DFT results

Compound, Space group, System, Functional, Result
CuGeY, P6₃/mmc, spin-restricted, DFT-r2SCAN, formation energy -0.77 eV per atom
Li2SiAs2, P-4m2, -, DFT-HSE06, computed band gap 0.51 eV